First-principles data

1. hydroxylated monoclinic HfO2(-111), with 2.3 terminal OH and 2.3 bridging OH per nm², surface Hf atom (bonded to 6 O, and to Cl of the adsorbate; 1.9 Å below the adsorbate-free surface's top heavy atom) beside intact adsorbed Cl2, coverage 0.76 per nm²: PBEsol ΔSCF on r2SCAN+rVV10 geometries (remark: its lab check passed, but had no case like this; less sure for a transition metal in a compound) core-level Hf 4f7/2 binding-energy shift (relative to the substrate's own line) 0.18 eV